Simulation summary

| Formula | Theory | Remark | Work of separation to the crystal's plain, relaxed faces [J/m²] |
|---|---|---|---|
| Σ11 (113) twin boundary in B20 CoSi | DFT (r2SCAN) | not checked against measurements; r2SCAN probably overstates its magnetism | 3.36 |
| the (213) twin boundary in β-Sn | DFT (r2SCAN) | not checked against measurements; r2SCAN puts another bulk phase lower; a lower structure may exist; may depend on the cell's size | 0.65 |